Computed values

Ga2TiS5 (P3m1, No. 156) by r²SCAN+rVV10 -> theoretical energy band gap 0.7 eV
BiPaO4 (I4_1/amd, No. 141) by HSE06 -> volume per atom 13 Å^3/atom
ZrTi2Nb (P2_1/m, No. 11) by r2SCAN -> volume per atom 19 Å^3/atom
Li4RhH4 (I4/m, No. 87) by r2SCAN -> heat of formation -0.5 eV atom⁻¹
ZrSe4 (P-1, No. 2) by r²SCAN+rVV10 -> theoretical smallest direct gap 0.71 eV
TbSn3Bi5 (P4/mmm) by r²SCAN+rVV10 -> volume per atom 31 Å^3/atom
MgMn2Rh2P4 (P-3m1, No. 164) by r²SCAN+rVV10 -> heat of formation -0.5 eV atom⁻¹
Cu2TaIr3S8(001) slab (I-42m, No. 121) by r2SCAN -> ionization potential 4.7 eV
Cs2RbNbSe4 (P212121) by HSEsol -> volume per atom 37 Å^3/atom
Zn2MnVN4 (I-42m, No. 121) by r2SCAN -> volume per atom 11 Å^3/atom
Gd3In5O12 (P31m, No. 157) by r2SCAN -> bulk modulus B 157 GPa
cryolite-type K3DyF6 by r2SCAN -> mass density 3.54 g/cc, energy above the convex hull of competing phases 27 meV atom⁻¹
Bi2Mg10Te7 (Imm2, No. 44) by r²SCAN+rVV10 -> magnetic moment per atom 0.0 μB/atom
Cu3Mo2O10 (P2_1/c, No. 14) by a test of r²SCAN+U's magnetic order (no splitting calculated) (remark: not an altermagnet, but too close in energy to one to be ranked) -> mean altermagnetic spin-splitting energy calculated with the HSE06 hybrid functional 0.000 eV
CoCr3Te6 (P-31m, No. 162) by r2SCAN -> self-consistent anisotropy field Ba at the r2SCAN level 12.0 T, dimensionless magnetic hardness calculated self-consistently with r²SCAN 3.71, self-consistent r2SCAN energy-product limit 38 kJ/m³, magnetisation μ_0M computed with the r²SCAN functional 0.44 T
MnZn2Ga2P4 (P222_1, No. 17) by r²SCAN+rVV10 -> site magnetic moment (max.) 3.73 μ_B, magnetic polarization J 0.00 T, energy of the lowest non-ferromagnetic order relative to the ferromagnetic state -334 meV per magnetic atom
LaCBr (C2/m, No. 12) by r²SCAN+rVV10 -> magnetic moment per atom 0.0 μB/atom
RbAlSiTe4(110) slab (I222, No. 23) by r2SCAN -> specific surface energy 0.1 J/m2
Y3RuSb4 (P4/nmm, No. 129), without spin polarization by r²SCAN+rVV10 -> heat of formation -0.9 eV atom⁻¹
Sr3YScAs4 (P21/m) by r2SCAN -> mass density 4.43 g/cc, energy above the convex hull of competing phases 50 meV atom⁻¹, cohesion energy 4.25 eV atom⁻¹
CmSeI (Pmmn, No. 59) by HSE06 -> theoretical smallest direct gap 3.08 eV
CaZnHf2N4 (P-3m1) by r2SCAN -> mass density 8.05 g/cc, energy above the convex hull of competing phases 52 meV atom⁻¹, cohesion energy 5.87 eV atom⁻¹
CrH2 (I4/mmm), (100) surface by r2SCAN -> work function φ 4.0 eV
Mg2HfAs (Pbcm) by r²SCAN+rVV10 -> magnetic moment per atom 0.0 μB/atom